r²SCAN+rVV10 run on a-ZrO2, one Ne atom, at one cell's bottleneck, in a ring of 4 Zr and 4 O atoms, centred 1.56 Å from the nearest atom of the undisturbed glass, closest contact Ne to O 2.07 Å (remark: a learned potential made the glass) finished: diffusion jump length λ = 5.1 angstrom, Δr_max of the glass atoms (initial to final state of the jump) = 0.3 angstrom, ETS − E(shallower site) for that single hop at coarser settings = 1.37 eV, single-jump Ea from the more stable side (coarser settings) = 2.28 eV